Computed values

With r²SCAN, we obtain for YbB₄O₇ in Pmn2₁ an Yb 5d PDOS per atom integrated over occupied states of 0.6, a band center ε_5d − E_VBM of occupied Yb states of -7.65 eV, an Yb 4f PDOS per atom integrated over occupied states of 14, a band center ε_4f − E_VBM of occupied Yb states of -0.04 eV, a B 2p PDOS per atom integrated over occupied states of 0.7 and a band center ε_2p − E_VBM of occupied B states of -10.23 eV.
With r²SCAN, we obtain for AlCrW₂ in Immm an unsigned on-site spin magnetic moment (W, w/ SOC) of 0.34 μ_B and an unsigned on-site spin magnetic moment (Cr, w/ SOC) of 1.86 μ_B.
Calculations on AgYBaS₃ in Cmcm with r²SCAN yield a shear elastic modulus of 28.5 GPa, an elastic modulus of 72.9 GPa, a Poisson's ratio of 0.28, a theoretical density of 4.87 g/cc, a bulk modulus B of 54.4 GPa and a universal anisotropy index (5G_V/G_R + K_V/K_R − 6) of 0.77.
With r2SCAN+U, we obtain for Fe5V(PO4)6 in P1 an O 2p PDOS per atom integrated over occupied states of 5.1 and a band center ε_2p − E_VBM of occupied O states of -4.09 eV.
Calculations on Sn₂AgRhLa in P4/nmm with r²SCAN yield a formation enthalpy of -0.68 eV/atom.
Calculations on NpBr₃Cl in Pmma with r2SCAN+rVV10 yield a Np–Cl nearest-neighbor distance of 2.50 Å and a Np–Br nearest-neighbor distance of 2.66 Å.
With r2SCAN shifted to the HSE06 gap, we obtain for PdPbRb₂F₆ in Fm3̄m a refractive index extrapolated to infinite wavelength of 1.71, a high-frequency dielectric constant ε_∞ of 2.92, a n(589 nm) of 1.78, a ν_d of 10, a photon energy at which the direct absorption coefficient reaches 1 μm⁻¹ of 3.21 eV and a theoretical absorption onset relative to the band gap of 0.02 eV.
With r²SCAN, we obtain for BiSbO₄ in Cmcm a formation enthalpy of -1.43 eV/atom.